According to r²SCAN-D4/SMD//B3LYP-D4, aqueous PAA/HF oxidation of the edge SiHF-Si bond on an H-terminated Si10 cage representing Si(100) (extra explicit H2O: 3, etchant: 1 M and preassociated, oxidation: multistep) (remark: this method missed its lab check; the change with temperature is unreliable) has a log10 of the Eyring rate per bond in s⁻¹ (80 °C, 1 mol/L of preassociated etchant) of 5.1. According to LC-ωPBE-D3(BJ)/SMD//B3LYP-D4, the aqueous reaction Si(NH2)(OH)2-NH2 + H2PO4⁻ (Si–N scission, SiN_x cluster model) (associative pathway, 3 additional explicit waters, etchant concentration 1 mol/L) (remark: this method missed its lab check; the change with temperature is unreliable; ωB97M-V's Si-N barriers are far below those from measured etch rates) has a log10 of the Eyring rate per bond in s⁻¹ (80 °C, 1 mol/L of etchant) of 7.6 and a log10 of the Eyring rate per bond in s⁻¹ (160 °C, 1 mol/L of etchant) of 6.8. At the PBE0-D3(BJ)/SMD//B3LYP-D4 level, Sc–N bond cleavage in Sc(OH)2(H2O)-NHSc(OH)2(H2O) (a cluster model of ScN) by HCl in aqueous solution (with 3 extra waters treated explicitly, 1 mol L⁻¹ preassembled etchant, metal first coordinates the incoming group) (remark: this method missed its lab check; the change with temperature is unreliable; the metal has fewer neighbors than in many solids, so may react far more easily than its film; the metal may hold too few waters; ωB97M-V's barriers on metals are below measured ones; forms with a further bridge, which can be much lower, were left out) shows a log10 of the Eyring rate per bond in s⁻¹ (80 °C, 1 mol/L of preassociated etchant) of 3.4. According to LC-ωPBE-D3(BJ)/SMD//B3LYP-D4, In–As bond cleavage in In(OH)2(H2O)-AsH2 (a cluster model of InAs) by HF in aqueous solution (with 2 extra explicit water molecules and 1 M etchant, route where the new group first attaches to the metal) (remark: this method missed its lab check; the change with temperature is unreliable; the metal has fewer neighbors than in many solids, so may react far more easily than its film; the metal may hold too few waters; ωB97M-V's barriers on metals are below measured ones) has a log10 of the Eyring rate per bond in s⁻¹ (80 °C, 1 mol/L of etchant) of 0.3. At the LC-ωPBE-D3(BJ)/SMD//B3LYP-D4 level, Al–N bond cleavage in Al(OH)2(H2O)-NHAl(OH)2(H2O) (a cluster model of AlN) by HCl in aqueous solution (3 additional explicit water molecules, 1 M preassociated etchant, direct pathway without adduct formation) (remark: this method missed its lab check; the change with temperature is unreliable; the metal has fewer neighbors than in many solids, so may react far more easily than its film; the metal may hold too few waters; ωB97M-V's barriers on metals are below measured ones; forms with a further bridge, which can be much lower, were left out) shows a log10 of the Eyring rate per bond in s⁻¹ (80 °C, 1 mol/L of preassociated etchant) of 3.7. At the DLPNO-CCSD(T)/CBS//B3LYP-D4 plus ωB97M-V/SMD solvation level, the aqueous cleavage of the B-O bond of B(OH)2-OSi(OH)3 (a cluster model of borosilicate glass) by HF (no further explicit waters, etchant at 1 mol/L, associative path) (remark: this method missed its lab check; the change with temperature is unreliable) shows a log10 of the Eyring rate per bond in s⁻¹ (80 °C, 1 mol/L of etchant) of -4.6. According to ωB97M-V/C-PCM//B3LYP-D4, the aqueous cleavage of the Ge-O bond of Ge(GeH3)3-OH (a cluster model of germanium) by water (3 further explicit waters, in pure water, associative path) (remark: this method missed its lab check; the change with temperature is unreliable) has a log10 of the Eyring rate per bond in s⁻¹ (80 °C, in pure water) of -5.2 and a log10 of the Eyring rate per bond in s⁻¹ (160 °C, in pure water) of -3.4. According to r²SCAN-D4/SMD//B3LYP-D4, Al–Sb bond cleavage in AlCl2(H2O)-SbH2 (a cluster model of AlSb) by HBr in aqueous solution (3 additional explicit water molecules, 1 M preassociated etchant, direct pathway without adduct formation) (remark: this method missed its lab check; the change with temperature is unreliable; the metal has fewer neighbors than in many solids, so may react far more easily than its film; the metal may hold too few waters; ωB97M-V's barriers on metals are below measured ones) has a log10 of the Eyring rate per bond in s⁻¹ (80 °C, 1 mol/L of preassociated etchant) of 4.7. At the ωB97M-V/C-PCM//B3LYP-D4 level, the aqueous cleavage of the Zn-O bond of Zn(OH)(H2O)2-OIn(OH)2(H2O) (a cluster model of an oxide of In, Ga, Zn or Sn, such as IGZO or ITO) by HF with H3O⁺ (with 3 extra waters treated explicitly, 1 mol L⁻¹ preassembled etchant, metal first coordinates the incoming group) (remark: this method missed its lab check; the change with temperature is unreliable; the metal has fewer neighbors than in many solids, so may react far more easily than its film; the metal may hold too few waters; ωB97M-V's barriers on metals are below measured ones; forms with a further bridge, which can be much lower, were left out) shows a log10 of the Eyring rate per bond in s⁻¹ (80 °C, 1 mol/L of preassociated etchant) of 7.1. At the ωB97M-V/C-PCM//B3LYP-D4 level, Si–N bond cleavage by H3PO4 together with H3O⁺ in the silicon nitride cluster model Si(NHSiH3)2(NH2)-NHSiH3 in aqueous solution (with 3 extra water molecules treated explicitly, 1 mol L⁻¹ preassembled etchant, via an associative pathway) (remark: this method missed its lab check; the change with temperature is unreliable; ωB97M-V's Si-N barriers are far below those from measured etch rates) shows a log10 of the Eyring rate per bond in s⁻¹ (80 °C, 1 mol/L of preassociated etchant) of 4.0 and a log10 of the Eyring rate per bond in s⁻¹ (160 °C, 1 mol/L of preassociated etchant) of 5.2. At the PBE0-D3(BJ)/SMD//B3LYP-D4 level, the aqueous cleavage of the Si-O bond of Si(OH)2F-OH by H2F3⁻ (3 further explicit waters, etchant at 1 mol/L, associative path) (remark: this method missed its lab check; the change with temperature is unreliable) shows a log10 of the Eyring rate per bond in s⁻¹ (80 °C, 1 mol/L of etchant) of 6.1. At the PBE0-D3(BJ)/SMD//B3LYP-D4 level, the aqueous cleavage of the Ge-Ge bond of GeH2-Ge on an edge of a ten-atom cage cut from germanium and capped with H, as on a (100) face (a cluster model of germanium) by OH⁻ (3 further explicit waters, etchant at 1 mol/L, direct path with no adduct) (remark: this method missed its lab check; the change with temperature is unreliable; ωB97M-V's barriers for Ge and SiGe are far above those from measured etch rates) shows a log10 of the Eyring rate per bond in s⁻¹ (80 °C, 1 mol/L of etchant) of -5.6. At the LC-ωPBE-D3(BJ)/SMD//B3LYP-D4 level, the reaction SiF3-SiH2F + OH⁻ (Si-Si cleavage, aqueous, Si cluster model) (associative pathway, 3 additional explicit waters, etchant concentration 1 mol/L) (remark: this method missed its lab check; the change with temperature is unreliable) shows a log10 of the Eyring rate per bond in s⁻¹ (80 °C, 1 mol/L of etchant) of -1.4. At the LC-ωPBE-D3(BJ)/SMD//B3LYP-D4 level, Ga–P bond cleavage in Ga(OH)2(H2O)-PH2 (a cluster model of GaP) by H3PO4 in aqueous solution (with 2 extra explicit water molecules and 1 M etchant, route where the new group first attaches to the metal) (remark: this method missed its lab check; the change with temperature is unreliable; the metal has fewer neighbors than in many solids, so may react far more easily than its film; the metal may hold too few waters; ωB97M-V's barriers on metals are below measured ones) shows a log10 of the Eyring rate per bond in s⁻¹ (80 °C, 1 mol/L of etchant) of 5.2 and a log10 of the Eyring rate per bond in s⁻¹ (160 °C, 1 mol/L of etchant) of 6.6. At the ωB97M-V/C-PCM//B3LYP-D4 level, the aqueous cleavage of the Si-Ge bond of SiH2-Ge on an edge of a ten-atom cage cut from silicon and capped with H, as on a (100) face, with Si elsewhere (a cluster model of SiGe) by water (3 further explicit waters, in pure water, direct path with no adduct) (remark: this method missed its lab check; the change with temperature is unreliable; ωB97M-V's barriers for Ge and SiGe are far above those from measured etch rates) shows a log10 of the Eyring rate per bond in s⁻¹ (80 °C, in pure water) of -5.0 and a log10 of the Eyring rate per bond in s⁻¹ (160 °C, in pure water) of -3.2. At the ωB97M-V/C-PCM//B3LYP-D4 level, the aqueous cleavage of the Hf-O bond of Hf(OH)3-OY(OH)2(H2O) (a cluster model of doped or mixed HfO2) by HCl (3 further explicit waters, etchant at 1 mol/L, its parts already together, a path on which the metal first binds the new group) (remark: this method missed its lab check; the change with temperature is unreliable; the metal has fewer neighbors than in many solids, so may react far more easily than its film; the metal may hold too few waters; ωB97M-V's barriers on metals are below measured ones; forms with a further bridge, which can be much lower, were left out) shows a log10 of the Eyring rate per bond in s⁻¹ (80 °C, 1 mol/L of preassociated etchant) of 4.9. According to ωB97M-V/C-PCM//B3LYP-D4, aqueous-phase hydrolysis of the B–N linkage in the cluster B(NH2)2-NHB(NH2)2 modelling boron nitride (associative reaction in pure water with 3 more waters included explicitly) (remark: this method missed its lab check; the change with temperature is unreliable) has a log10 of the Eyring rate per bond in s⁻¹ (80 °C, in pure water) of -4.5 and a log10 of the Eyring rate per bond in s⁻¹ (160 °C, in pure water) of -3.0. According to ωB97M-V/C-PCM//B3LYP-D4, the aqueous cleavage of the Si-H bond of Si-H at a corner of a ten-atom cage cut from silicon and capped with H, as on a (111) face (a cluster model of silicon) by water (helped by NH3) (3 further explicit waters, etchant at 1 mol/L, associative path) (remark: this method missed its lab check; the change with temperature is unreliable) has a log10 of the Eyring rate per bond in s⁻¹ (80 °C, 1 mol/L of etchant) of -7.8. According to r²SCAN-D4/SMD//B3LYP-D4, the aqueous cleavage of the Si-N bond of Si(OH)3-NHSiH3 (a cluster model of silicon nitride) by H3PO4 with H3O⁺ (3 further explicit waters, etchant at 1 mol/L, its parts already together, associative path) (remark: this method missed its lab check; the change with temperature is unreliable; ωB97M-V's Si-N barriers are far below those from measured etch rates) has a log10 of the Eyring rate per bond in s⁻¹ (80 °C, 1 mol/L of preassociated etchant) of 5.7 and a log10 of the Eyring rate per bond in s⁻¹ (160 °C, 1 mol/L of preassociated etchant) of 4.9. At the ωB97M-V/C-PCM//B3LYP-D4 level, the aqueous cleavage of the Si-H bond of SiH-H on an edge of a ten-atom cage cut from silicon and capped with H, as on a (100) face (a cluster model of silicon) by OH⁻ with N(CH3)4⁺ (with 3 extra water molecules treated explicitly, 1 mol L⁻¹ preassembled etchant, via an associative pathway) (remark: this method missed its lab check; the change with temperature is unreliable; B3LYP-D4 and ωB97M-V disagree, so the saddle may be misplaced) shows a log10 of the Eyring rate per bond in s⁻¹ (80 °C, 1 mol/L of preassociated etchant) of 3.2. At the r²SCAN-D4/SMD//B3LYP-D4 level, the scission by aqueous OH⁻ of the Ta–N bond in a TaO(OH)2-NHTaO(OH)2 cluster modeling the oxidized surface of tantalum nitride (reactants plus 3 explicit H2O, etchant conc. 1 M, hydrolysis route) (remark: this method missed its lab check; the change with temperature is unreliable; the metal has fewer neighbors than in many solids, so may react far more easily than its film; the metal may hold too few waters; ωB97M-V's barriers on metals are below measured ones; forms with a further bridge, which can be much lower, were left out) shows a log10 of the Eyring rate per bond in s⁻¹ (80 °C, 1 mol/L of etchant) of 7.3. According to LC-ωPBE-D3(BJ)/SMD//B3LYP-D4, the aqueous cleavage of the Si-C bond of SiF3-CH2SiH3 (a cluster model of SiC or SiCO) by water (helped by ethylenediamine) (associative pathway, 3 additional explicit waters, etchant concentration 1 mol/L) (remark: this method missed its lab check; the change with temperature is unreliable) has a log10 of the Eyring rate per bond in s⁻¹ (80 °C, 1 mol/L of etchant) of -8.2. According to PBE0-D3(BJ)/SMD//B3LYP-D4, the Si–Si bond of the Si cluster SiH2(SiH3)–SiH3 oxidized by aqueous H2O2 in the presence of H3O⁺ (microsolvated by 3 additional waters, 1 M etchant with its components preassociated, oxidation in a single step) (remark: this method missed its lab check; the change with temperature is unreliable) has a log10 of the Eyring rate per bond in s⁻¹ (80 °C, 1 mol/L of preassociated etchant) of -6.3. At the LC-ωPBE-D3(BJ)/SMD//B3LYP-D4 level, the aqueous cleavage of the Si-O bond of SiF3-OSi(OH)3 (a cluster model of SiO2) by OH⁻ (6 further explicit waters, etchant at 1 mol/L, associative path) (remark: this method missed its lab check; the change with temperature is unreliable) shows a log10 of the Eyring rate per bond in s⁻¹ (80 °C, 1 mol/L of etchant) of 4.9. According to DLPNO-CCSD(T)/CBS//B3LYP-D4 plus ωB97M-V/SMD solvation, the neutral aqueous hydrolysis of SiH(OH)2-H at the Si–H bond (associative reaction in pure water with 3 more waters included explicitly) (remark: this method missed its lab check; the change with temperature is unreliable) has a log10 of the Eyring rate per bond in s⁻¹ (80 °C, in pure water) of -5.0 and a log10 of the Eyring rate per bond in s⁻¹ (160 °C, in pure water) of -3.3. According to ωB97M-V/SMD//B3LYP-D4, the aqueous cleavage of the Si-O bond of Si(CH3)2(OH)-OSiH3 (a cluster model of a low-k organosilicate) by HF with H3O⁺ (3 further explicit waters, etchant at 1 mol/L, its parts already together, direct path with no adduct) (remark: this method missed its lab check; the change with temperature is unreliable) has a log10 of the Eyring rate per bond in s⁻¹ (80 °C, 1 mol/L of preassociated etchant) of -0.5. According to r²SCAN-D4/SMD//B3LYP-D4, the aqueous cleavage of the Sn-O bond of Sn(OH)3-OSn(OH)3 (a cluster model of SnO2) by HF2⁻ (3 further explicit waters, etchant at 1 mol/L, a path on which the metal first binds the new group) (remark: this method missed its lab check; the change with temperature is unreliable; the metal has fewer neighbors than in many solids, so may react far more easily than its film; the metal may hold too few waters; ωB97M-V's barriers on metals are below measured ones; forms with a further bridge, which can be much lower, were left out) has a log10 of the Eyring rate per bond in s⁻¹ (80 °C, 1 mol/L of etchant) of 4.5. At the LC-ωPBE-D3(BJ)/SMD//B3LYP-D4 level, Si–O bond cleavage in SiF3-OSiH3 (a cluster model of SiO2) by H3PO4 in aqueous solution (associative pathway, 4 additional explicit waters, etchant concentration 1 mol/L) (remark: this method missed its lab check; the change with temperature is unreliable) shows a log10 of the Eyring rate per bond in s⁻¹ (80 °C, 1 mol/L of etchant) of 5.4 and a log10 of the Eyring rate per bond in s⁻¹ (160 °C, 1 mol/L of etchant) of 4.7. At the ωB97M-V/C-PCM//B3LYP-D4 level, ClO⁻-mediated Ge–H bond oxidation of the SiGe model cluster GeH2(SiH3)–H in aqueous solution (+3 explicit H2O, 1 M etchant, 1-step oxidation) (remark: this method missed its lab check; the change with temperature is unreliable; B3LYP-D4 and ωB97M-V disagree, so the saddle may be misplaced; only the oxidant's O transfer was searched, and its Cl transfer may be much faster; ωB97M-V's barriers for Ge and SiGe are far above those from measured etch rates) shows a log10 of the Eyring rate per bond in s⁻¹ (80 °C, 1 mol/L of etchant) of -8.4. At the LC-ωPBE-D3(BJ)/SMD//B3LYP-D4 level, Ge–Se oxidation by H2O2(aq) in GeSe modeled as the GeH2(OH)-SeGeH3 cluster (multistep oxidation in 1 M etchant with 3 extra explicit solvent waters) (remark: this method missed its lab check; the change with temperature is unreliable; B3LYP-D4 and ωB97M-V disagree, so the saddle may be misplaced) shows a log10 of the Eyring rate per bond in s⁻¹ (80 °C, 1 mol/L of etchant) of -13.5. At the r²SCAN-D4/SMD//B3LYP-D4 level, Si–N bond cleavage in SiF3-N(CH3)2 (a cluster model of SiCN) by HF in aqueous solution (associative pathway, 3 additional explicit waters, etchant concentration 1 mol/L) (remark: this method missed its lab check; the change with temperature is unreliable; rough, as its top isn't a saddle; ωB97M-V's Si-N barriers are far below those from measured etch rates) shows a log10 of the Eyring rate per bond in s⁻¹ (80 °C, 1 mol/L of etchant) of 4.7. At the PBE0-D3(BJ)/SMD//B3LYP-D4 level, the aqueous cleavage of the Ti-O bond of Ti(OH)3-OSi(OH)3 (a cluster model of a silicate of Ti) by HCl (3 further explicit waters, etchant at 1 mol/L, its parts already together, a path on which the metal first binds the new group) (remark: this method missed its lab check; the change with temperature is unreliable; the metal has fewer neighbors than in many solids, so may react far more easily than its film; the metal may hold too few waters; ωB97M-V's barriers on metals are below measured ones; forms with a further bridge, which can be much lower, were left out) shows a log10 of the Eyring rate per bond in s⁻¹ (80 °C, 1 mol/L of preassociated etchant) of 7.2.